According to r²SCAN, Pt₄Ag₅ (Cm, no. 8) has a single-crystal elastic constant C46 of 13.0 GPa. According to r²SCAN+rVV10, CsSbH2Br8 (P-1) has a Bader volume averaged over Cs sites of 40.0 Å³, a Bader volume averaged over Sb sites of 15.0 Å³, a Bader volume averaged over H sites of 4.8 Å³ and a Bader volume averaged over Br sites of 38.0 Å³. According to r²SCAN, LaHfNi₁₀ (Pmmm, no. 47) has a V/N of 13.2 Å³/atom. According to r²SCAN, PdPtSb (P4/nmm, no. 129) has a Pd 4d partial density of states at the Fermi level per eV per Pd atom of 0.41, a Pt 5d partial density of states at the Fermi level per eV per Pt atom of 0.65, a Sb 5s partial density of states at the Fermi level per eV per Sb atom of 0.099 and a Sb 5p partial density of states at the Fermi level per eV per Sb atom of 0.68. At the r²SCAN+rVV10 level, Cs₄SBrF (P2₁/m, no. 11) shows a nearest-neighbour Cs–F distance of 2.68 Å, a nearest-neighbour Cs–S distance of 3.34 Å and a nearest-neighbour Cs–Br distance of 3.63 Å. At the r²SCAN shifted to the HSE06 gap level, CsIrS₂ (R-3m, no. 166) shows a calculated onset–gap separation (E_onset − E_gap) of 0.25 eV, a threshold energy for direct absorption of 10 per micrometer of 2.91 eV, a coefficient of direct absorption for 589 nm light of 0.00 per μm and an ideal PCE at 0.5 μm absorber thickness (direct transitions only) of 10.9 %. According to r²SCAN+U, Ba₂MnPoO₆ (Fm-3m, no. 225) has an electron DOS effective mass of 2.5 m0, an electron effective density of states (Nc) at 300 K of 1e+20 cm⁻³, an energy offset of the next same-spin conduction band of 0.00 eV, an effective mass (holes) of 0.18 m0, a density of states effective mass of holes of 0.36 m0 and an effective density of states for holes at T = 300 K of 5.5e+18 cm⁻³. According to r²SCAN+rVV10, K₂MnU₂Te₆ (C2/m, no. 12) has a Js of 0.26 T and a spin polarization at the Fermi level of 100 %. According to r²SCAN shifted to the HSE06 gap, ordered MgSe₀.₅S₀.₅ (P3m1, no. 156) has a n(E ⊥ c) at 589 nm of 2.09 and a nc(589 nm) of 2.11. At the r²SCAN level, GdRuO₃ (Pnma, no. 62) shows a number of 5d electrons per gadolinium atom in filled states of 1.2, a centre of gravity of the occupied Gd 5d states with respect to the top of the valence band of -5.09 eV, a number of 4f electrons per gadolinium atom in filled states of 7.1, a centre of gravity of the occupied Gd 4f states with respect to the top of the valence band of -4.25 eV, a number of 4d electrons per ruthenium atom in filled states of 6.3 and a centre of gravity of the occupied Ru 4d states with respect to the top of the valence band of -2.75 eV. At the r²SCAN level, Mg5InSn6 (Immm) shows a number of 5p electrons per tin atom in filled states of 3.1 and a mean energy of the filled tin 5p states measured from the Fermi level of -3.07 eV. According to r²SCAN, BaRh₆Ge₃Si (P-6m2, no. 187) has an optical absorption per unit volume of a small spherical particle in water between 400 and 700 nm of 15 μm²/μm³ and an optical absorption per unit volume of a small spherical particle in water between 700 and 1350 nm of 4.4 μm²/μm³.